First-principles data

Compound; Symmetry; System; measured; Functional; Remark; Result
hexagonal RuNi₂Cu intermetallic; P6̄m2, no. 187; ε_biax = +0.5% in the (112̄0) plane; -; HSE03; -; calculated electronic band gap 0.00 eV
tetragonal Ca1 Co2 Sb1 Si1; I4mm, no. 107; biaxially strained by +2.4% in the (001) plane, cell otherwise fixed; -; r²SCAN; -; calculated electronic band gap 0.00 eV
tetragonal Ti₄WCu₃ intermetallic; P4/mmm, no. 123; lattice fixed to that of Ti₄WZn₃; -; DFT-LDA; doubtful: the smearing may have much effect on the result; net magnetic moment μ 0.14 μB/atom
tetragonal yttrium hafnium nitride (Y₂HfN₃); I4/mmm, no. 139; -; -; GGA-PBEsol; -; bulk modulus B 200 GPa
hcp Ag; P63/mmc; -; "Ag (Fm-3m): longitudinal speed of sound 3.6 km/s (typical value); Ag (fcc, Fm-3m): Poisson's ratio 0.37 (298 K), transverse speed of sound 1690 m/s, or 1.69 km/s, Debye temperature 215 K"; PET-OMAD-S (machine-learned potential); -; "single-crystal elastic constant C44 35.33 GPa; Voigt-Reuss-Hill Poisson ratio ν_VRH 0.341; polycrystalline longitudinal sound velocity 3.965 km/s; S-wave velocity of the polycrystalline material 1.948 km/s; Debye characteristic temperature from elastic data 255.2 K"
monoclinic F6 In1 Sb1; C2/m, no. 12; -; -; r2SCAN+D3(BJ)-ATM; doubtful: it includes the strain energy of another functional's geometry; formation energy per atom -2.55 eV/atom
tungstenite (WS₂); P6₃/mmc, no. 194; under uniaxial strain of +2.25% in the [112̄0] direction; unstrained WS2 (P63/mmc): band gap 1.35 eV (indirect); HSE06+D3(BJ); -; calculated electronic band gap 1.46 eV
SrCaHg2Sn2; P3m1; -; -; PET-OMAD-S (machine-learned potential); without LO-TO splitting; ω_max(Γ) 167 cm⁻¹